Computed values

At the harmonic transition-state theory on rev-vdW-DF2 level, the surface reaction HCl(a) → Cl(a) + H(a) over Al-terminated Al₃Ta(110) precovered by Cl at 8.6 per nm² (1.4 nm² surface supercell) (remark: this method missed its lab check on clean surfaces' barriers; the layer has a lower arrangement that the search missed; the surface itself rearranges; may include a further rebuilding of the surface) shows a log10 of the reactive sticking coefficient at 300 °C, neglecting site blocking by the layer of -6.0.
According to harmonic transition-state theory on optB88-vdW//rev-vdW-DF2, the reaction Ru(CH2CHCHCH2)(PhEt)* → Ru(CH2CHCHCH)(PhEt)* + H* on Ru(10-15) precovered with 5.9 CO per nm² (1.69 nm² cell, PhEt: ethylbenzene) (remark: the same calculation in rev-vdW-DF2 missed its lab check on clean surfaces' barriers; any barrier to entering the layer is left out; may be too fast, as any rise to the separated fragments isn't counted) has a log10 of the reactive sticking coefficient at 300 °C, neglecting site blocking by the layer of 0.0.
At the harmonic transition-state theory on optB88-vdW//rev-vdW-DF2 level, the reaction cyclo[CH₂CHCHCH₂CHCHCHCH]* → cyclo[CCH₂CHCHCHCHCH₂CH]* + H* on Al/Cu-terminated θ-CuAl₂(101) (remark: the same calculation in rev-vdW-DF2 missed its lab check on barriers) shows a log10 of the fraction of gas-phase collisions with the surface that lead to reaction at 300 °C of -5.7.
According to harmonic transition-state theory on rev-vdW-DF2, the reaction Al(CH3)3* → Al(CH3)2* + CH3* on Al-terminated γ-TiAl(110) precovered with 8.8 CH3 per nm² (1.37 nm² surface supercell) (remark: this method missed its lab check on clean surfaces' barriers; the layer has a lower arrangement that the search missed; the saddle has no imaginary mode on a rigid slab; the surface itself rearranges; the layer rearranges into a higher form than its reference, and a lower one may exist; the search may have missed a lower arrangement of the layer; may include a further rebuilding of the surface; the layer is metastable; may be too fast, as any rise to the separated fragments isn't counted) has a log10 of the reactive sticking coefficient at 300 °C, neglecting site blocking by the layer of -21.3.
According to harmonic transition-state theory on r2SCAN+rVV10//rev-vdW-DF2, the reaction H2* → 2 H* on Si-terminated tetragonal WSi2(112) precovered with 9.6 Cl per nm² (1.24 nm² cell) (remark: the same calculation in rev-vdW-DF2 missed its lab check on clean surfaces' barriers; the barrier may be far too high, as the path may not begin at the reactant's lowest pose; the saddle has no imaginary mode on a rigid slab; the surface itself rearranges; counts from the reactant's rearranged layer; the search may have missed a lower arrangement of the layer; may include a further rebuilding of the surface; DFT didn't follow the whole path) has a log10 of the reactive sticking coefficient at 300 °C, neglecting site blocking by the layer of -6.9.
According to harmonic transition-state theory on rev-vdW-DF2, the surface reaction SiH₃CH₃(a) → CH₃(a) + SiH₃(a) on Si-terminated NbSi₂(101̄2) with F preadsorbed at 16.3 atoms nm⁻² (1.53 nm² surface supercell) (remark: this method missed its lab check on clean surfaces' barriers; the layer has a lower arrangement that the search missed; the surface itself rearranges; the layer rearranges into a higher form than its reference, and a lower one may exist; may include a further rebuilding of the surface; a lower path, on which other bonds change too, may exist) has a log10 of the reactive sticking coefficient at 300 °C, neglecting site blocking by the layer of -42.0.
According to harmonic transition-state theory on r2SCAN+rVV10//rev-vdW-DF2, the elementary step Ni(CH₂CHCH₂)₂* → Ni(CH₂CHCH₂)(CH₂CCH₂)* + H* on NiSi₂(111) (Si termination) with CH₂CHCH₂ pre-adsorbed at 5.2 per nm² (1.15 nm² surface supercell) (remark: the same calculation in rev-vdW-DF2 missed its lab check on clean surfaces' barriers; the layer has a lower arrangement that the search missed; the surface itself rearranges; the search may have missed a lower arrangement of the layer; may be too fast, as any rise to the separated fragments isn't counted) has a log10 of the reactive sticking coefficient at 300 °C, neglecting site blocking by the layer of -19.8.
At the harmonic transition-state theory on rev-vdW-DF2 level, the elementary step Si₂H₆* → SiH₃SiH₂* + H* on the Ir(111) surface precovered by 2.5 Me-amd nm⁻² (1.61 nm² cell, Me-amd: N,N'-dimethylacetamidinate) (remark: this method missed its lab check on clean surfaces' barriers; the saddle is mainly another motion than the bond's breaking; further bonds break past the saddle) shows a log10 of the reactive sticking coefficient at 300 °C, neglecting site blocking by the layer of -2.5.
At the harmonic transition-state theory on r2SCAN+rVV10//rev-vdW-DF2 level, the reaction Rh(EtCp)(CO)2* → Rh(EtCp)(CO)* + CO* on Rh(111) precovered with 7.6 CO per nm² (1.57 nm² surface supercell) (remark: the same calculation in rev-vdW-DF2 missed its lab check on clean surfaces' barriers; any barrier to entering the layer is left out; the slab's lower magnetic state isn't used; may be too fast, as any rise to the separated fragments isn't counted) shows a log10 of the reactive sticking coefficient at 300 °C, neglecting site blocking by the layer of 0.0.
According to harmonic transition-state theory on optB88-vdW//rev-vdW-DF2, the SiH₂I₂* → SiH₂I* + I* elementary reaction on Si-terminated MnP-type RhSi ((011) facet, axes b < a < c) with an Cl precoverage of 8.8 per nm² (1.58 nm² surface supercell) (remark: the same calculation in rev-vdW-DF2 missed its lab check on clean surfaces' barriers; a lower path may have been missed; any barrier to entering the layer is left out) has a log10 of the reactive sticking coefficient at 300 °C, neglecting site blocking by the layer of -8.1.
At the harmonic transition-state theory on r2SCAN+rVV10//rev-vdW-DF2 level, the dissociation of adsorbed CH₃OH into adsorbed CH₃O and H on N(CH₃)₂-precovered Mo(321) (3.6 N(CH₃)₂ per nm²) (1.11 nm² surface supercell) (remark: the same calculation in rev-vdW-DF2 missed its lab check on clean surfaces' barriers; any barrier to entering the layer is left out) shows a log10 of the reactive sticking coefficient at 300 °C, neglecting site blocking by the layer of -0.7.
At the harmonic transition-state theory on rev-vdW-DF2 level, the surface reaction Si₃H₈(a) → SiH₃SiH₂(a) + SiH₃(a) on Si-terminated Mo₃Si(110) with O preadsorbed at 17.0 atoms nm⁻² (1.35 nm² surface supercell) (remark: this method missed its lab check on clean surfaces' barriers; the layer has a lower arrangement that the search missed; the surface itself rearranges; the program warned about an electronic state; counts from the reactant's rearranged layer; the top may be too high, as its layer is in a higher form than the reactant's; the search may have missed a lower arrangement of the layer; may include a further rebuilding of the surface; no saddle, and the path may rise further) shows a log10 of the reactive sticking coefficient at 300 °C, neglecting site blocking by the layer of -24.0.
According to harmonic transition-state theory on r2SCAN+rVV10//rev-vdW-DF2, the reaction SiH3N(CH3)2* → N(CH3)2* + SiH3* on Ru/Si-terminated CsCl-type RuSi(110) precovered with 7.2 Cl per nm² (0.97 nm² surface supercell) (remark: the same calculation in rev-vdW-DF2 missed its lab check on clean surfaces' barriers; the barrier may be too high, as the path starts above the reactants' lowest state; the layer rearranges into a higher form than its reference, and a lower one may exist; only an estimate, as no saddle converged; may be too fast, as any rise to the separated fragments isn't counted) has a log10 of the reactive sticking coefficient at 300 °C, neglecting site blocking by the layer of -21.8.
At the harmonic transition-state theory on r2SCAN+rVV10//rev-vdW-DF2 level, the reaction Sc(MeCp)3* → Sc(cyclo[C(CH2)CHCHCHCH])(MeCp)2* + H* on Al/Sc-terminated Al3Sc(111) precovered with 6.9 H per nm² (2.03 nm² surface supercell) (remark: the same calculation in rev-vdW-DF2 missed its lab check on clean surfaces' barriers; the barrier may be too high, as the path starts above the reactants' lowest state; the search may have missed a lower arrangement of the layer; any barrier to entering the layer is left out; may be too fast, as any rise to the separated fragments isn't counted) shows a log10 of the reactive sticking coefficient at 300 °C, neglecting site blocking by the layer of -7.8.
At the harmonic transition-state theory on r2SCAN+rVV10//rev-vdW-DF2 level, the Al(N(CH₃)₂)3* → Al(N(CH₃)₂)2* + N(CH₃)₂* step on RuAl(100), Al-terminated, with a preadsorbed O layer of 16.1 atoms nm⁻² (1.61 nm² surface supercell) (remark: the same calculation in rev-vdW-DF2 missed its lab check on clean surfaces' barriers; the surface itself rearranges; counts from the reactant's rearranged layer; the top may be too high, as its layer is in a higher form than the reactant's; may include a further rebuilding of the surface; any barrier to entering the layer is left out; only an estimate, as no saddle converged; may be too fast, as any rise to the separated fragments isn't counted) shows a log10 of the reactive sticking coefficient at 300 °C, neglecting site blocking by the layer of 0.0.
At the harmonic transition-state theory on RPBE//rev-vdW-DF2 level, the reaction NiCp(NO)* → Ni(Cp)* + NO* on Al/Ni-terminated NiAl(110) precovered with 10.7 H per nm² (0.94 nm² cell) (remark: the barrier may be too high, as the path starts above the reactants' lowest state; the layer rearranges into a higher form than its reference, and a lower one may exist; may be too fast, as any rise to the separated fragments isn't counted) shows a log10 of the reactive sticking coefficient at 300 °C, neglecting site blocking by the layer of -11.8.
According to harmonic transition-state theory on r2SCAN+rVV10//rev-vdW-DF2, the reaction Ni(CO)4* → Ni(CO)3* + CO* on Ni-terminated δ-Ni2Si(100) (axes b < a < c) precovered with 5.7 CH3 per nm² (1.05 nm² surface supercell) (remark: the same calculation in rev-vdW-DF2 missed its lab check on clean surfaces' barriers; the layer rearranges into a higher form than its reference, and a lower one may exist; the saddle is mainly another motion than the bond's breaking; may be too fast, as any rise to the separated fragments isn't counted) has a log10 of the reactive sticking coefficient at 300 °C, neglecting site blocking by the layer of 0.0.
At the harmonic transition-state theory on rev-vdW-DF2 level, Co(CO)₃(NO)* dissociation to Co(CO)₃* and NO* on Co–Si-terminated CoSi(100) with an adlayer of 20.5 Co atoms nm⁻² (1.17 nm² surface supercell) (remark: this method missed its lab check on clean surfaces' barriers; may be too fast, as any rise to the separated fragments isn't counted) shows a log10 of the fraction of gas-phase collisions with the surface that lead to reaction at 300 °C of 0.0.
At the harmonic transition-state theory on r2SCAN+rVV10//rev-vdW-DF2 level, the reaction Co(tmeda)Cl2* → Co(tmeda)Cl* + Cl* on Si-terminated CoSi2(111) precovered with 5.4 CH3 per nm² (1.49 nm² cell, tmeda: tetramethylethylenediamine) (remark: the same calculation in rev-vdW-DF2 missed its lab check on clean surfaces' barriers; the surface itself rearranges; the barrier may be too low, as DFT didn't follow the whole path; any barrier to entering the layer is left out; may be too fast, as any rise to the separated fragments isn't counted) shows a log10 of the reactive sticking coefficient at 300 °C, neglecting site blocking by the layer of 0.0.
According to harmonic transition-state theory on r2SCAN+rVV10//rev-vdW-DF2, Cl transfer to the surface (SiHCl₃* → SiHCl₂* + Cl*) on the Si-terminated (112) slab of tetragonal MoSi₂ with a preadsorbed O layer of 12.1 atoms nm⁻² (1.24 nm² surface supercell) (remark: the same calculation in rev-vdW-DF2 missed its lab check on clean surfaces' barriers; the layer has a lower arrangement that the search missed; the surface itself rearranges; may include a further rebuilding of the surface; the barrier may be too low, as DFT didn't follow the whole path) has a log10 of the reactive sticking coefficient at 300 °C, neglecting site blocking by the layer of -11.2.
At the harmonic transition-state theory on optB88-vdW//rev-vdW-DF2 level, RhF₆* → RhF₅* + F* on Al/Rh-terminated RhAl(110) with 4.0 preadsorbed C₂H₅ per nm² (1.01 nm² surface supercell) (remark: the same calculation in rev-vdW-DF2 missed its lab check on clean surfaces' barriers; the layer rearranges into a higher form than its reference, and a lower one may exist; any barrier to entering the layer is left out; may be too fast, as any rise to the separated fragments isn't counted) shows a log10 of the reactive sticking coefficient at 300 °C, neglecting site blocking by the layer of 0.0.